Simulation summary

formula	symmetry	theory	remark	result
hexagonal Mo3Ni2O8	P6_3mc	r2SCAN+U	-	a-axis thermal pressure coefficient at 300 K 3.2 MPa/K; thermal pressure slope ∂P_th/∂T along b at 300 K 3.2 MPa/K; temperature derivative of thermal pressure in the c direction at 300 K 2.3 MPa/K
tetragonal CuSmCaO3Cl	P4/nmm	DFT-r2SCAN	4f levels left out	calculated energy gap 0.53 eV
monoclinic Ru3Cu2O8	C2/m	DFT-r2SCAN	-	average phonon frequency 367 1/cm; Debye temperature from the first moment of the phonon density of states 704 K; width of the widest forbidden frequency range between phonon bands 97 1/cm; zero-point energy 68.3 meV per atom; specific heat at constant volume at 298 K 0.440 J/(g K)
rhombohedral CsZr2As3O12	R-3c	DFT-r2SCAN	-	mean force-constant self-term for Cs 35 N/m; mean force-constant self-term for Zr 370 N/m; mean force-constant self-term for As 808 N/m; mean force-constant self-term for O 273 N/m